DFT results

formula; system; functional; remark; result
GaN (gallium nitride); calcium–magnesium complex (Ca_Ga–Mg_Ga), charge 0, spin 1, about C1 symmetry, nucleus: Ga with 4 N at 1.92 to 1.95 Å, 1.93 Å from the atom with the most spin; DD-PBE0 on HSE06 geometries; the sign means little, as η is near 1; quadrupole coupling eQVzz/h of ⁶⁹Ga -10.4 MHz
monoclinic gallium oxide; zinc–zinc complex (Zn_Ga–Zn_Ga), charge -1, spin 1/2, on the Ga site with 4 O at a mean 1.84 Å and the Ga site with 4 O at a mean 1.84 Å, about Cs symmetry, nucleus: Ga with 6 O at 1.93 to 2.08 Å, 1.97 Å from the atom with the most spin; DD-PBE0 on HSE06 geometries; -; "quadrupole coupling eQVzz/h of ⁶⁹Ga 11.3 MHz; net spin on the atom (in its Voronoi cell) -0.006 electrons"